DFT results

compound & symmetry & method & result \\
\hline
HfTaMoC3 & C2/c & PET-MAD-S 1.6 (machine-learned potential) & highest Γ-point phonon frequency of the simulation cell 689.8 cm-1; ΔE relative to the Imm2 configuration 0.622 meV atom⁻¹ \\
RbO & P-62m & GGA-PBEsol & static ε_r 8.0 \\